Q: What does r²SCAN+rVV10 give for C18H12Br2S4 (P21/c)?
A: The valence-band separation Ev1 − Ev2 is 0.00 eV.

Q: What does r²SCAN+rVV10 give for Rb4Ce3BiS8 (R-3m, rhombohedral)?
A: The formation energy is -1.83 eV per atom.